Computed values

Q: What does DFT-r2SCAN give for a (101̄1) slab of hexagonal YSrSi₄N₇ (space group P6₃mc) (N termination above N, Sr (out of SrSi) and Si and, on the other side, Si (out of SrSi) termination above 4 N)?
A: The average surface energy is 2.19 J/m^2 and the average tensile surface stress (τ11 + τ22)/2 is 0.4 N/m.

Task: estimate the r2SCAN+rVV10 with HSE06 band edges result for N on O's site in Bi2WO4(TeO3)2 (space group C2/c) (site 8f at 0.22 -0.0 0.45).
Answer: number of unpaired electrons in the +3 charge state 0.00, number of unpaired electrons in the +2 charge state 1, number of unpaired electrons in the +1 charge state 0.00 and number of unpaired electrons in the -1 charge state 0.00